compound; space group; theory; result
Mg6SbPN2; P4/mmm; HSE06 hybrid DFT; "calculated minimum direct band gap 1.82 eV; calculated Eg (with SOC) 1.63 eV; density ρ 3.54 g/cc; decomposition energy ΔEd (compound minus competing phases) 15 meV atom⁻¹"
AgI3; P-6m2; HSE06 hybrid DFT; calculated minimum direct band gap 0.56 eV